Simulation summary

r2SCAN+rVV10 predicts that PH3 on clean Ru(0001) (coverage 0.99 per nm², intact) (remark: at best metastable, as a reacted form is lower in r2SCAN+rVV10) has a shortest P_ads–Ru_surf bond distance of 2.28 Å and a largest P-H bond length change, adsorbed minus free molecule of -0.004 Å.